We ran PET-MAD-S 1.6 (machine-learned potential) on the (001) face of stolzite (lead(II) tungstate) (11.9 Å film) and found that its surface energy γ is 0.35 J/m^2.
When the (110) surface of cubic K3Sb (space group Fm-3m) (8.9 Å film) is calculated with PET-MAD-S 1.6 (machine-learned potential), the surface energy γ is 0.32 J/m^2.
When the (11-20) face of CuPt-ordered Ga₂PAs (5.9 Å film) is calculated with SCAN (remark: doubtful: it includes the strain energy of another functional's geometry), the surface energy γ is 0.85 J/m^2.
When the (001) face of Ni-Fe compound NiFe (space group P2/m, #10) (22.6 Å film) is calculated with DFT-PBE, the surface energy γ is 1.97 J/m^2.
We ran vdW-DF-cx on the (11-20) face of In₅P₄Sb (space group R3m, #160) (4.2 Å film) (remark: doubtful: it includes the strain energy of another functional's geometry) and found that its surface energy γ is 0.58 J/m^2.
When the (010) face of titanium vanadium oxide TiVO₄ (space group Cmmm, #65) (9.7 Å film) is calculated with DFT-r2SCAN (remark: doubtful: it includes the strain energy of another functional's geometry), the surface energy γ is 0.52 J/m^2.
We ran DFT (LDA) on the (110) face of titanium chromium nitride Ti₂CrN₃ (space group I4/mmm, #139) (6.3 Å film) (remark: doubtful: it includes the strain energy of another functional's geometry) and found that its surface energy γ is 1.75 J/m^2.
We ran DFT-PBEsol on the (11-20) face of Au-Cu-Sn compound AuCuSn₂ (space group P-3m1, #164) (4.2 Å film) and found that its surface energy γ is 0.82 J/m^2.